Simulation summary

Ca$_5$Au$_2$Sb$_5$ [C2/m] by r2SCAN+rVV10 => d$_{NN}$(Au–Sb) 2.71 Å, NN Sb–Sb separation 3.03 Å, d$_{NN}$(Ca–Au) 3.18 Å, d$_{NN}$(Ca–Sb) 3.18 Å
Cs2KIn3F12 [R-3m] by r2SCAN => d$_{NN}$(In–F) 2.01 Å, d$_{NN}$(K–F) 2.73 Å, d$_{NN}$(Cs–F) 2.94 Å
BaCuSnSb [Cmcm] by r2SCAN+rVV10 => d$_{NN}$(Cu–Sb) 2.61 Å, d$_{NN}$(Cu–Sn) 2.71 Å, d$_{NN}$(Ba–Sb) 3.58 Å
Na$_2$EuO$_3$ [C2/c] by r2SCAN => d$_{NN}$(Eu–O) 2.21 Å, d$_{NN}$(Na–O) 2.37 Å